Relaxed structures from a DFT study of these cases:
- MoO2Cl2 adsorbed on a full inhibitor layer of tris(dimethylamino)(methyl)silane (bound by SiMe(NMe2)3 → SiC5H15N2* + C2H6N*; 1.3 per nm²) on bare Mo(110)
- the reaction MoO2Cl2 → MoO2Cl* + Cl* at a full inhibitor layer of tris(dimethylamino)(methyl)silane (bound by SiMe(NMe2)3 → SiC5H15N2* + C2H6N*; 1.3 per nm²) on bare Mo(110)
- the reaction [C2H6N]* + MoO2Cl2 → Cl* + [C2H6N]MoO2Cl* at a full inhibitor layer of tris(dimethylamino)(methyl)silane (bound by SiMe(NMe2)3 → SiC5H15N2* + C2H6N*; 1.3 per nm²) on bare Mo(110)
- MoO2Cl2 adsorbed on a full inhibitor layer of tris(dimethylamino)(methyl)silane (bound by SiMe(NMe2)3 → SiC5H15N2* + C2H6N*; 1.3 per nm²), less one molecule per cell, on bare Mo(110)
- the reaction MoO2Cl2 → MoO2Cl* + Cl* at a full inhibitor layer of tris(dimethylamino)(methyl)silane (bound by SiMe(NMe2)3 → SiC5H15N2* + C2H6N*; 1.3 per nm²), less one molecule per cell, on bare Mo(110)

They can include metastable forms and reference structures, such as a clean host or a free molecule. Learned potentials proposed many of the starting structures, and made any amorphous part.

A slab (C14Cl2H42Mo89N6O2Si2), relaxed in r2SCAN+rVV10 with the first 44 atoms held:
157
Lattice="12.9631 0 0 -6.1003 11.8623 0 0 0 27.5" pbc="T T F"
Mo 6.482 0 6
Mo 9.15 0.539 6
Mo 11.819 1.078 6
Mo 1.525 1.618 6
Mo 4.194 2.157 6
Mo 6.863 2.696 6
Mo 9.532 3.235 6
Mo -0.762 3.774 6
Mo 1.906 4.314 6
Mo 4.575 4.853 6
Mo 7.244 5.392 6
Mo -3.05 5.931 6
Mo -0.381 6.47 6
Mo 2.288 7.01 6
Mo 4.957 7.549 6
Mo 7.625 8.088 6
Mo -2.669 8.627 6
Mo 0 9.166 6
Mo 2.669 9.706 6
Mo 5.338 10.245 6
Mo -4.957 10.784 6
Mo -2.288 11.323 6
Mo 0 0 8.223
Mo 2.669 0.539 8.223
Mo 5.338 1.078 8.223
Mo 8.007 1.618 8.223
Mo 10.676 2.157 8.223
Mo 0.381 2.696 8.223
Mo 3.05 3.235 8.223
Mo 5.719 3.774 8.223
Mo 8.388 4.314 8.223
Mo -1.906 4.853 8.223
Mo 0.763 5.392 8.223
Mo 3.431 5.931 8.223
Mo 6.1 6.47 8.223
Mo 8.769 7.01 8.223
Mo -1.525 7.549 8.223
Mo 1.144 8.088 8.223
Mo 3.813 8.627 8.223
Mo 6.482 9.166 8.223
Mo -3.813 9.706 8.223
Mo -1.144 10.245 8.223
Mo 1.525 10.784 8.223
Mo 4.194 11.323 8.223
Mo 6.877 2.69 10.438
Mo -3.039 5.939 10.449
Mo 4.944 7.554 10.44
Mo -4.957 10.791 10.442
Mo -2.288 11.318 10.442
Mo 9.172 0.547 10.465
Mo 11.831 1.094 10.468
Mo 1.534 1.61 10.46
Mo 4.2 2.164 10.468
Mo 9.528 3.239 10.456
Mo -0.783 3.777 10.457
Mo 1.897 4.305 10.456
Mo 4.572 4.851 10.472
Mo 7.247 5.392 10.471
Mo -0.358 6.468 10.457
Mo 2.291 7.005 10.457
Mo 7.619 8.08 10.465
Mo -2.677 8.636 10.458
Mo -0.012 9.152 10.468
Mo 2.649 9.696 10.465
Mo 5.356 10.27 10.467
Mo 0.362 11.837 10.469
Mo 5.344 1.058 12.542
Mo 8.344 4.297 12.55
Mo 6.477 9.183 12.541
Mo 2.662 0.522 12.563
Mo 7.995 1.618 12.574
Mo 0.427 2.679 12.614
Mo -1.903 4.876 12.571
Mo 0.753 5.369 12.579
Mo 3.481 5.946 12.551
Mo -1.581 7.572 12.607
Mo 3.821 8.627 12.577
Mo -3.8 9.73 12.557
Mo 1.544 10.787 12.575
Mo 4.175 11.319 12.575
Mo 10.624 2.176 12.704
Mo 3.087 3.204 12.688
Mo 5.704 3.791 12.673
Mo 6.121 6.457 12.672
Mo 8.739 7.034 12.677
Mo 1.196 8.069 12.702
Mo -0.013 0.029 12.767
Mo -1.129 10.216 12.773
N 4.41 3.515 14.436
N 7.413 6.79 14.422
H 7.117 8.898 14.627
H 4.796 1.443 14.727
Si -0.466 1.865 14.837
H 4.08 5.602 14.793
H 0.141 5.842 14.848
Si -0.705 8.374 14.838
H -1.398 4.378 14.913
H 7.673 4.724 14.869
N 10.745 2.42 15.005
N 1.026 7.77 14.981
H 1.227 10.825 15.047
N 12.652 0.057 15.075
H 9.8 4.296 15.148
H 1.916 5.861 15.073
N -0.801 10.19 15.083
H 4.545 11.211 15.072
C 7.191 7.978 15.24
C 4.648 2.367 15.308
C 4.166 4.643 15.337
H 1.754 0.297 15.441
H 9.458 0.78 15.438
C 10.75 3.834 15.416
C 7.635 5.701 15.378
C 0.981 6.346 15.356
H 2.36 9.359 15.473
H -2.866 10.004 15.479
H 6.191 0.134 15.692
H 8.765 2.373 15.685
H 5.723 10.104 15.746
H -4.967 10.527 15.706
C 0.327 10.931 15.662
C 5.452 11.158 15.683
H -2.208 11.622 15.712
C 9.679 1.779 15.799
H 2.979 7.741 15.758
H 6.281 7.876 15.842
C 2.085 8.37 15.819
C -5.188 11.586 15.83
H 5.534 2.525 15.94
H 3.255 4.484 15.929
H 8.568 5.861 15.934
H 8.036 8.164 15.92
C -2.005 10.56 15.85
H 3.785 2.174 15.965
H 4.992 4.788 16.042
H 6.818 5.647 16.109
H 0.336 3.697 16.333
H -1.555 6.565 16.327
H 1.422 2.326 16.408
C 0.37 2.608 16.371
H 0.834 6.215 16.436
C -1.549 7.654 16.38
H -2.589 7.973 16.442
H 10.904 3.941 16.499
H 0.558 10.591 16.679
H 5.222 11.509 16.696
H 9.941 1.741 16.864
H 1.777 8.421 16.87
H -1.874 10.355 16.92
H -5.313 11.793 16.899
H -0.107 2.282 17.303
H -1.042 7.948 17.307
O 4.723 7.025 17.534
O 3.835 9.669 17.97
Mo 4.815 8.401 18.537
Cl 6.986 9.129 18.672
Cl 4.273 7.864 20.683

A slab (C14Cl2H42Mo89N6O2Si2), relaxed in r2SCAN+rVV10 with the first 44 atoms held:
157
Lattice="12.9631 0 0 -6.1003 11.8623 0 0 0 27.5" pbc="T T F"
Mo 6.482 0 6
Mo 9.15 0.539 6
Mo 11.819 1.078 6
Mo 1.525 1.618 6
Mo 4.194 2.157 6
Mo 6.863 2.696 6
Mo 9.532 3.235 6
Mo -0.762 3.774 6
Mo 1.906 4.314 6
Mo 4.575 4.853 6
Mo 7.244 5.392 6
Mo -3.05 5.931 6
Mo -0.381 6.47 6
Mo 2.288 7.01 6
Mo 4.957 7.549 6
Mo 7.625 8.088 6
Mo -2.669 8.627 6
Mo 0 9.166 6
Mo 2.669 9.706 6
Mo 5.338 10.245 6
Mo -4.957 10.784 6
Mo -2.288 11.323 6
Mo 0 0 8.223
Mo 2.669 0.539 8.223
Mo 5.338 1.078 8.223
Mo 8.007 1.618 8.223
Mo 10.676 2.157 8.223
Mo 0.381 2.696 8.223
Mo 3.05 3.235 8.223
Mo 5.719 3.774 8.223
Mo 8.388 4.314 8.223
Mo -1.906 4.853 8.223
Mo 0.763 5.392 8.223
Mo 3.431 5.931 8.223
Mo 6.1 6.47 8.223
Mo 8.769 7.01 8.223
Mo -1.525 7.549 8.223
Mo 1.144 8.088 8.223
Mo 3.813 8.627 8.223
Mo 6.482 9.166 8.223
Mo -3.813 9.706 8.223
Mo -1.144 10.245 8.223
Mo 1.525 10.784 8.223
Mo 4.194 11.323 8.223
Mo 6.877 2.689 10.438
Mo 4.943 7.554 10.439
Mo -4.956 10.79 10.442
Mo -2.288 11.318 10.442
Mo 9.172 0.546 10.466
Mo 11.831 1.094 10.469
Mo 1.534 1.611 10.461
Mo 4.201 2.164 10.468
Mo 9.528 3.24 10.457
Mo -0.782 3.778 10.457
Mo 1.898 4.305 10.456
Mo 4.573 4.85 10.472
Mo 7.247 5.392 10.472
Mo -3.04 5.939 10.45
Mo -0.359 6.468 10.457
Mo 2.29 7.004 10.457
Mo 7.617 8.081 10.467
Mo -2.678 8.636 10.459
Mo -0.012 9.152 10.467
Mo 2.648 9.697 10.465
Mo 5.356 10.27 10.468
Mo 0.362 11.838 10.469
Mo 5.345 1.058 12.543
Mo 8.343 4.299 12.549
Mo 3.481 5.943 12.55
Mo 6.477 9.181 12.541
Mo 2.663 0.524 12.564
Mo 7.993 1.618 12.575
Mo 0.428 2.677 12.615
Mo -1.904 4.877 12.573
Mo 0.753 5.37 12.579
Mo -1.584 7.572 12.605
Mo 3.821 8.623 12.574
Mo -3.802 9.73 12.558
Mo 1.543 10.786 12.575
Mo 4.174 11.316 12.576
Mo 10.622 2.179 12.701
Mo 3.088 3.203 12.689
Mo 5.703 3.792 12.674
Mo 6.121 6.456 12.672
Mo 8.736 7.035 12.681
Mo 1.195 8.072 12.699
Mo -0.009 0.031 12.765
Mo -1.129 10.218 12.772
N 4.408 3.53 14.44
N 7.412 6.771 14.425
H 4.81 1.465 14.744
H 7.078 8.868 14.657
Si -0.469 1.854 14.835
H 7.701 4.701 14.848
H 4.057 5.618 14.781
H 0.117 5.849 14.834
Si -0.715 8.377 14.838
H -1.35 4.371 14.9
N 10.749 2.434 15.005
N 1.017 7.767 14.976
H 4.483 11.286 14.988
N 12.616 0.042 15.06
H 9.846 4.334 15.13
H 1.894 5.851 15.054
N -0.809 10.192 15.082
H 1.221 10.818 15.056
C 4.648 2.389 15.321
C 4.152 4.663 15.332
C 0.963 6.342 15.343
C 7.178 7.948 15.262
H 9.409 0.835 15.441
C 10.784 3.851 15.405
C 7.649 5.674 15.367
H 1.71 0.227 15.493
H 2.357 9.349 15.473
H -2.879 10.017 15.467
H 5.602 10.097 15.64
C 5.376 11.164 15.613
H 6.19 0.128 15.707
H 8.781 2.448 15.723
H 2.982 7.726 15.716
H -5.059 10.47 15.731
C 0.32 10.924 15.67
H -2.213 11.632 15.7
C 9.675 1.82 15.81
C 2.09 8.352 15.806
C -2.017 10.568 15.841
H 3.244 4.5 15.925
H 8.577 5.84 15.929
H 6.278 7.824 15.873
H 8.028 8.142 15.933
C -5.257 11.534 15.852
H 3.782 2.193 15.971
H 5.528 2.557 15.958
H 4.979 4.823 16.035
H 6.831 5.595 16.095
H 0.37 3.666 16.333
H -1.57 6.57 16.328
H 1.42 2.267 16.416
C 0.376 2.577 16.373
H 0.818 6.204 16.423
C -1.554 7.659 16.382
H -2.027 3.963 16.488
H -2.591 7.988 16.45
H 5.138 11.492 16.631
H 0.545 10.575 16.686
H 9.955 1.757 16.87
H 1.801 8.379 16.864
H -1.894 10.364 16.912
H -5.414 11.734 16.918
H -0.113 2.264 17.303
H -1.041 7.948 17.307
O 4.641 7.294 17.572
O 6.529 9.309 18.138
Cl 3.4 10.187 18.548
Mo 5.057 8.594 18.595
Cl 5.116 7.922 20.77

A slab (C14Cl2H42Mo89N6O2Si2, net moment 0.7 μB), relaxed in r2SCAN+rVV10 with the first 44 atoms held:
157
Lattice="12.9631 0 0 -6.1003 11.8623 0 0 0 27.5" pbc="T T F"
Mo 6.482 0 6
Mo 9.15 0.539 6
Mo 11.819 1.078 6
Mo 1.525 1.618 6
Mo 4.194 2.157 6
Mo 6.863 2.696 6
Mo 9.532 3.235 6
Mo -0.762 3.774 6
Mo 1.906 4.314 6
Mo 4.575 4.853 6
Mo 7.244 5.392 6
Mo -3.05 5.931 6
Mo -0.381 6.47 6
Mo 2.288 7.01 6
Mo 4.957 7.549 6
Mo 7.625 8.088 6
Mo -2.669 8.627 6
Mo 0 9.166 6
Mo 2.669 9.706 6
Mo 5.338 10.245 6
Mo -4.957 10.784 6
Mo -2.288 11.323 6
Mo 0 0 8.223
Mo 2.669 0.539 8.223
Mo 5.338 1.078 8.223
Mo 8.007 1.618 8.223
Mo 10.676 2.157 8.223
Mo 0.381 2.696 8.223
Mo 3.05 3.235 8.223
Mo 5.719 3.774 8.223
Mo 8.388 4.314 8.223
Mo -1.906 4.853 8.223
Mo 0.763 5.392 8.223
Mo 3.431 5.931 8.223
Mo 6.1 6.47 8.223
Mo 8.769 7.01 8.223
Mo -1.525 7.549 8.223
Mo 1.144 8.088 8.223
Mo 3.813 8.627 8.223
Mo 6.482 9.166 8.223
Mo -3.813 9.706 8.223
Mo -1.144 10.245 8.223
Mo 1.525 10.784 8.223
Mo 4.194 11.323 8.223
Mo 6.877 2.689 10.438
Mo -3.039 5.938 10.448
Mo 4.943 7.554 10.441
Mo -4.957 10.791 10.442
Mo -2.289 11.318 10.442
Mo 9.172 0.546 10.466
Mo 11.83 1.094 10.467
Mo 1.533 1.611 10.46
Mo 4.2 2.164 10.468
Mo 9.528 3.24 10.457
Mo -0.782 3.778 10.457
Mo 1.898 4.305 10.455
Mo 4.573 4.851 10.472
Mo 7.247 5.392 10.471
Mo -0.358 6.468 10.457
Mo 2.29 7.004 10.458
Mo 7.618 8.081 10.465
Mo -2.677 8.636 10.458
Mo -0.011 9.153 10.467
Mo 2.649 9.697 10.466
Mo 5.355 10.271 10.468
Mo 0.362 11.836 10.47
Mo 5.343 1.059 12.543
Mo 8.344 4.298 12.55
Mo 6.478 9.181 12.543
Mo 2.662 0.522 12.564
Mo 7.994 1.619 12.574
Mo 0.426 2.679 12.613
Mo -1.904 4.876 12.572
Mo 0.752 5.37 12.583
Mo 3.482 5.944 12.552
Mo -1.583 7.574 12.604
Mo 3.821 8.626 12.577
Mo -3.8 9.731 12.557
Mo 1.543 10.788 12.576
Mo 4.176 11.319 12.576
Mo 10.624 2.176 12.704
Mo 3.087 3.203 12.687
Mo 5.704 3.792 12.671
Mo 6.122 6.458 12.671
Mo 8.74 7.033 12.673
Mo 1.196 8.069 12.699
Mo -0.012 0.03 12.767
Mo -1.13 10.215 12.775
N 4.409 3.524 14.432
N 7.416 6.79 14.414
H 7.127 8.902 14.615
H 4.806 1.457 14.734
Si -0.467 1.863 14.838
H 4.071 5.616 14.776
H 0.112 5.843 14.825
Si -0.708 8.378 14.84
H -1.4 4.376 14.907
H 7.67 4.724 14.868
N 10.745 2.417 15.003
H 1.892 5.841 15.042
N 1.018 7.76 14.971
H 1.249 10.804 15.022
N 12.654 0.055 15.068
H 9.799 4.293 15.15
N -0.788 10.195 15.079
H 4.547 11.21 15.058
C 7.198 7.983 15.23
C 4.65 2.382 15.311
C 4.162 4.659 15.325
C 0.962 6.333 15.333
H 1.758 0.293 15.436
H 9.46 0.776 15.442
C 10.751 3.832 15.414
C 7.635 5.703 15.375
H 2.37 9.332 15.473
H -2.851 10.029 15.501
C 0.353 10.929 15.642
H 6.23 0.134 15.663
H 8.765 2.37 15.684
H 5.723 10.101 15.734
H -4.967 10.523 15.702
C 5.452 11.154 15.672
H -2.174 11.641 15.723
C 9.68 1.776 15.799
H 2.964 7.707 15.773
H 6.291 7.884 15.835
C 2.078 8.347 15.818
C -5.186 11.583 15.824
H 5.532 2.547 15.945
H 3.254 4.502 15.921
H 8.569 5.862 15.93
H 8.045 8.169 15.907
C -1.981 10.577 15.86
H 3.786 2.188 15.965
H 4.989 4.816 16.027
H 6.818 5.655 16.106
H 0.342 3.696 16.327
H -1.574 6.573 16.322
H 1.425 2.323 16.403
C 0.374 2.608 16.367
H 0.819 6.191 16.412
C -1.552 7.662 16.38
H 10.909 3.94 16.496
H -2.587 7.995 16.454
H 0.591 10.594 16.66
H 5.218 11.502 16.684
H 9.942 1.742 16.864
H 1.76 8.408 16.865
H -1.838 10.372 16.928
H -5.313 11.789 16.894
H -0.102 2.284 17.3
H -1.034 7.943 17.305
O 4.748 7.023 17.47
O 3.814 9.686 17.921
Mo 4.811 8.413 18.467
Cl 6.985 9.173 18.615
Cl 4.346 7.879 20.643

A slab (C14H42Mo88N6Si2), relaxed in r2SCAN+rVV10 with the first 44 atoms held:
152
Lattice="12.9631 0 0 -6.1003 11.8623 0 0 0 25" pbc="T T F"
Mo 6.482 0 6
Mo 9.15 0.539 6
Mo 11.819 1.078 6
Mo 1.525 1.618 6
Mo 4.194 2.157 6
Mo 6.863 2.696 6
Mo 9.532 3.235 6
Mo -0.762 3.774 6
Mo 1.906 4.314 6
Mo 4.575 4.853 6
Mo 7.244 5.392 6
Mo -3.05 5.931 6
Mo -0.381 6.47 6
Mo 2.288 7.01 6
Mo 4.957 7.549 6
Mo 7.625 8.088 6
Mo -2.669 8.627 6
Mo 0 9.166 6
Mo 2.669 9.706 6
Mo 5.338 10.245 6
Mo -4.957 10.784 6
Mo -2.288 11.323 6
Mo 0 0 8.223
Mo 2.669 0.539 8.223
Mo 5.338 1.078 8.223
Mo 8.007 1.618 8.223
Mo 10.676 2.157 8.223
Mo 0.381 2.696 8.223
Mo 3.05 3.235 8.223
Mo 5.719 3.774 8.223
Mo 8.388 4.314 8.223
Mo -1.906 4.853 8.223
Mo 0.763 5.392 8.223
Mo 3.431 5.931 8.223
Mo 6.1 6.47 8.223
Mo 8.769 7.01 8.223
Mo -1.525 7.549 8.223
Mo 1.144 8.088 8.223
Mo 3.813 8.627 8.223
Mo 6.482 9.166 8.223
Mo -3.813 9.706 8.223
Mo -1.144 10.245 8.223
Mo 1.525 10.784 8.223
Mo 4.194 11.323 8.223
Mo 1.53 1.593 10.444
Mo 1.91 4.308 10.449
Mo -3.04 5.945 10.445
Mo 2.293 7.011 10.448
Mo 4.946 7.546 10.448
Mo -4.953 10.787 10.445
Mo 9.166 0.549 10.469
Mo 11.827 1.09 10.478
Mo 4.204 2.156 10.47
Mo 6.848 2.678 10.46
Mo 9.528 3.239 10.451
Mo -0.787 3.776 10.452
Mo 4.579 4.873 10.46
Mo 7.245 5.398 10.471
Mo -0.354 6.465 10.451
Mo 7.622 8.079 10.474
Mo -2.673 8.641 10.462
Mo -0.009 9.153 10.461
Mo 2.649 9.69 10.46
Mo 5.357 10.267 10.471
Mo -2.269 11.325 10.462
Mo 0.366 11.831 10.467
Mo 8.372 4.308 12.527
Mo 6.474 9.19 12.537
Mo 2.651 0.533 12.559
Mo 8.018 1.599 12.561
Mo 0.414 2.668 12.596
Mo 3.024 3.246 12.564
Mo -1.892 4.874 12.583
Mo 0.768 5.385 12.558
Mo 3.483 5.931 12.575
Mo -1.545 7.528 12.597
Mo 3.821 8.608 12.57
Mo -3.804 9.719 12.563
Mo 1.53 10.785 12.568
Mo 4.168 11.305 12.583
Mo 5.279 1.105 12.692
Mo 10.623 2.183 12.71
Mo 5.748 3.747 12.678
Mo 6.11 6.423 12.694
Mo 8.74 7.042 12.692
Mo 1.191 8.07 12.714
Mo -0.013 0.031 12.778
Mo -1.104 10.261 12.76
N 7.41 6.78 14.446
N 5.421 2.468 14.456
H 3.3 2.777 14.711
H 7.031 8.856 14.708
Si -0.419 1.895 14.831
H 7.48 2.178 14.839
H -1.191 4.454 14.803
H 7.822 4.732 14.809
Si -0.679 8.249 14.833
N 10.844 2.554 15.047
N 1.139 7.944 15.022
H 4.38 11.455 14.957
N 12.544 0.077 15.098
H 10.006 4.497 15.104
H 0.71 5.858 15.06
H -3.136 9.442 15.141
N -1.096 10.015 15.082
C 4.243 2.722 15.287
H 2.416 6.289 15.31
C 7.134 7.931 15.299
H 2.07 9.826 15.325
C 6.548 2.372 15.383
C -2.023 3.989 15.362
C 7.601 5.659 15.359
H 0.679 11.143 15.35
H -2.796 11.157 15.449
C 1.385 6.584 15.534
H 5.43 10.135 15.477
H 1.604 0.206 15.641
H 3.092 8.427 15.604
C -2.452 10.141 15.637
C 5.264 11.21 15.565
H 9.442 1.072 15.655
C 2.076 8.821 15.738
H 4.346 3.66 15.85
H -5.195 10.46 15.803
H 5.305 0.015 15.948
H 6.684 3.303 15.947
H 6.689 5.467 15.944
H 6.213 7.785 15.882
C -0.259 10.931 15.86
C -5.387 11.523 15.939
H 4.077 1.903 16.007
C 9.886 1.994 16.018
H 7.964 8.118 16
H 6.409 1.57 16.117
H 8.428 5.854 16.059
H 9.079 2.713 16.168
H 0.529 3.68 16.282
H 1.506 2.235 16.427
C 0.479 2.593 16.362
H -1.819 4.157 16.429
H -1.141 6.378 16.44
C -1.393 7.437 16.401
H -2.481 7.508 16.398
H 1.225 6.532 16.62
H 5.028 11.448 16.612
H -2.469 9.94 16.719
H 1.852 8.852 16.814
H -0.066 10.547 16.873
H 10.362 1.822 16.993
H -5.59 11.718 17.001
H -0.031 2.342 17.3
H -1.015 7.909 17.317

A slab (C14Cl2H42Mo89N6O2Si2), relaxed in r2SCAN+rVV10 with the first 44 atoms held:
157
Lattice="12.9631 0 0 -6.1003 11.8623 0 0 0 27.5" pbc="T T F"
Mo 6.482 0 6
Mo 9.15 0.539 6
Mo 11.819 1.078 6
Mo 1.525 1.618 6
Mo 4.194 2.157 6
Mo 6.863 2.696 6
Mo 9.532 3.235 6
Mo -0.762 3.774 6
Mo 1.906 4.314 6
Mo 4.575 4.853 6
Mo 7.244 5.392 6
Mo -3.05 5.931 6
Mo -0.381 6.47 6
Mo 2.288 7.01 6
Mo 4.957 7.549 6
Mo 7.625 8.088 6
Mo -2.669 8.627 6
Mo 0 9.166 6
Mo 2.669 9.706 6
Mo 5.338 10.245 6
Mo -4.957 10.784 6
Mo -2.288 11.323 6
Mo 0 0 8.223
Mo 2.669 0.539 8.223
Mo 5.338 1.078 8.223
Mo 8.007 1.618 8.223
Mo 10.676 2.157 8.223
Mo 0.381 2.696 8.223
Mo 3.05 3.235 8.223
Mo 5.719 3.774 8.223
Mo 8.388 4.314 8.223
Mo -1.906 4.853 8.223
Mo 0.763 5.392 8.223
Mo 3.431 5.931 8.223
Mo 6.1 6.47 8.223
Mo 8.769 7.01 8.223
Mo -1.525 7.549 8.223
Mo 1.144 8.088 8.223
Mo 3.813 8.627 8.223
Mo 6.482 9.166 8.223
Mo -3.813 9.706 8.223
Mo -1.144 10.245 8.223
Mo 1.525 10.784 8.223
Mo 4.194 11.323 8.223
Mo 6.87 2.69 10.448
Mo 1.895 4.307 10.435
Mo -3.041 5.939 10.444
Mo -0.36 6.462 10.446
Mo 2.643 9.71 10.447
Mo -4.952 10.788 10.436
Mo -2.281 11.317 10.441
Mo 9.169 0.552 10.467
Mo 11.837 1.093 10.474
Mo 1.53 1.611 10.458
Mo 4.194 2.167 10.462
Mo 9.529 3.239 10.455
Mo -0.789 3.771 10.453
Mo 4.576 4.856 10.492
Mo 7.257 5.389 10.46
Mo 2.296 7.015 10.471
Mo 4.947 7.55 10.46
Mo 7.62 8.075 10.477
Mo -2.67 8.637 10.454
Mo -0.004 9.147 10.461
Mo 5.357 10.269 10.468
Mo 0.368 11.836 10.462
Mo 8.336 4.3 12.539
Mo 6.537 9.241 12.533
Mo 2.647 0.519 12.552
Mo 5.335 1.052 12.55
Mo 7.995 1.617 12.575
Mo 0.444 2.676 12.616
Mo -1.888 4.872 12.582
Mo 0.776 5.36 12.56
Mo 3.379 5.896 12.566
Mo -1.532 7.535 12.597
Mo 3.84 8.66 12.583
Mo -3.783 9.725 12.568
Mo 1.543 10.773 12.566
Mo 4.176 11.306 12.579
Mo 10.611 2.191 12.69
Mo 3.103 3.175 12.7
Mo 5.696 3.811 12.695
Mo 6.155 6.452 12.737
Mo 8.765 7.029 12.672
Mo 1.147 8.087 12.735
Mo -1.127 10.248 12.747
Mo -0.001 0.045 12.79
N 7.533 6.782 14.443
N 4.442 3.264 14.451
Cl 4.441 7.155 14.456
H 5.462 1.335 14.583
H 7.241 8.883 14.656
Si -0.505 1.869 14.838
H -1.249 4.421 14.826
Si -0.742 8.331 14.846
H 4.314 11.401 14.836
H 7.736 4.702 14.858
N 10.745 2.53 14.975
H 9.93 4.482 14.999
H -3.209 9.512 15.017
N 12.475 0.057 15.081
H 3.378 4.973 15.085
N 1.052 8.054 15.076
N -1.169 10.097 15.095
C 4.842 2.059 15.16
H 0.7 5.957 15.214
C 10.838 3.96 15.317
C 7.348 7.97 15.273
H 1.957 9.967 15.289
C 7.64 5.666 15.386
H -2.905 11.223 15.379
H 9.359 0.994 15.486
C 3.975 4.174 15.511
H 5.355 10.114 15.479
C 5.172 11.191 15.498
H 0.546 11.28 15.538
H 3.974 1.52 15.563
C -2.559 10.208 15.565
H 8.792 2.635 15.73
H 2.326 6.496 15.698
C 1.269 6.742 15.726
H 1.499 0.194 15.758
C 9.664 1.98 15.818
H 2.934 8.614 15.838
C 1.92 9.006 15.801
H 6.469 7.889 15.93
H 8.217 8.146 15.92
H -5.314 10.445 15.896
H 5.512 2.31 15.998
H 6.736 5.595 16.007
C -0.37 10.937 16.012
C -5.508 11.511 16
H 4.797 4.613 16.086
H 8.501 5.798 16.055
H 3.326 3.629 16.209
H 0.412 3.675 16.288
C -1.555 7.487 16.338
H -2.64 7.58 16.278
H -0.956 11.81 16.291
C 0.35 2.589 16.37
H -2 4.112 16.397
H -1.324 6.423 16.355
H 1.373 2.225 16.457
H 4.86 11.455 16.515
H -2.652 9.979 16.636
H 0.966 6.772 16.779
H 1.596 9.141 16.837
H 9.964 1.938 16.873
H -0.131 10.401 16.936
H -5.785 11.708 17.042
H -0.183 2.344 17.296
H -1.226 7.92 17.291
O 4.408 6.917 17.582
O 3.968 9.708 18.032
Mo 4.974 8.357 18.314
Cl 7.2 8.677 18.795
